Computed values

At the BLYP level, a slab cut parallel to the (10$\bar{1}$0) plane of Ba$_2$S$_3$Y (film thickness ~14 Å, plane indexed on the ordered lattice, Ca replacing the outermost Ba atoms) shows a near-Fermi-level density of states (DOS, window half-width ≈ 0.2 eV) of 0.375 states/eV per atom.

According to rVV10, ordered Hf$_{0.5}$Ti$_{0.5}$S$_{0.5}$Se$_{1.5}$ [Pm] has a calculated band gap of 0.0 eV.

According to LDA, In substituting for Ge in GeS$_2$ [P4$_2$/nmc] (site fraction 1/18) (remark: doubtful: the moment doesn't fit the electron count, so bands are partly filled on this k-mesh) has a calculated maximum gap around the Fermi energy of 0.947 eV and a calculated E$_{gap}$ (HOMO-LUMO) of 0.000 eV. Experimentally, undoped GeS2 (amorphous, glass) has an optical gap of 3.2 eV (approximate).

At the r2SCAN level, an AlAsSeZn(11$\bar{2}$0) slab [R3m] (8.0 Å thin film) shows an electron affinity of 3.6 eV.

At the HSE06 level, a Bi$_3$S$_6$Sc(010) slab [P2$_1$/m] (7.7 Å thin film) (remark: doubtful: it includes the strain energy of another functional's geometry) shows a surface formation energy of 0.3 J m⁻².

According to r2SCAN, a neutral B monovacancy in B$_2$Fe$_5$Hf [Immm] (24 atoms/cell) has a near-Fermi-level density of states (DOS, window half-width ≈ 0.4 eV) of 0.455 states/eV per atom, a spin polarisation near the Fermi level of -7.21 %, a net μ$_{spin}$ per cell of 32.99 μ_B and a largest on-site spin moment of 2.589 μ_B.

At the PBEsol level, Ag substituting for Ir in Ge$_2$Ir$_2$Sr [I4/mmm] (site fraction 1/10) shows a near-Fermi-level density of states (DOS, window half-width ≈ 0.4 eV) of 0.390 states/eV per atom.

According to PET-OMat-S (machine-learned potential), Ag$_2$CoNi$_2$Rh [P1] has an average volume per atom of 14 A^3/atom.

At the r2SCAN level, a NiRh$_4$Zn(100) slab [C2/m] (13.0 Å thin film) shows a surface formation energy of 1.9 J m⁻².

According to r2SCAN, Ag$_7$Cu [Cmmm] has a unit-cell edge length a of 7.843 Å, a lattice parameter b of 11.68 Å and a unit-cell parameter c of 2.899 Å.

According to r2SCAN+rVV10, Fe$_5$Ni$_2$Pd$_2$Pt [P4mm] has a near-Fermi-level density of states (DOS, window half-width ≈ 0.4 eV) of 0.667 states/eV per atom, a spin polarisation near the Fermi level of -59.09 % and a largest on-site spin moment of 3.209 μ_B.

At the PBEsol level, a Ge$_2$PtTi$_6$(10$\bar{1}$0) slab [P$\bar{6}$2m] (12.4 Å thin film) shows an E$_{vac}$ − E$_F$ of 4.1 eV.